Computed values

formula & symmetry & system & theory & remark & result & expt. \\
\hline
hexagonal Y$_2$CS & P6$_3$/mmc, No. 194 & - & HSE06 & - & E$_{form}$ -1.43 eV atom⁻¹ & - \\
orthorhombic CaMnGeO$_4$ & Pnma, No. 62 & neutral vacant O site (Va$_{O}$), in the oxygen-rich limit & r2SCAN+U & - & energy of formation 3.96 eV & - \\
Li3CoMn2O6 & C2 & - & r2SCAN+U & - & elastic shear modulus 73 GPa; elastic modulus 183 GPa & - \\
rhombohedral Sr$_3$V$_2$O$_8$ & R$\bar{3}$m, No. 166 & - & G0W0 with spin-orbit coupling & - & calculated E$_g$ 6.15 eV & optical gap 3.85 eV (rhombohedral, fundamental absorption boundary, optical absorption) \\
HfPtGe & Pnma & (210) surface & r²SCAN & - & r²SCAN adsorption energy of F -1.981 eV & - \\
orthorhombic Y$_2$Zn$_3$ & Immm, No. 71 & (001) facet & r²SCAN & - & γ$_{surf}$ 1.25 J/m² & - \\
orthorhombic TmNiSn & Pnma, No. 62 & - & r2SCAN+rVV10 & - & E$_{form}$ -0.74 eV atom⁻¹ & - \\
triclinic La$_{17}$Bi$_6$InO$_{36}$ & P1, No. 1 & - & r2SCANh & with spin-orbit coupling & signed distance to the hull of all other phases (positive above) 86 meV atom⁻¹ & - \\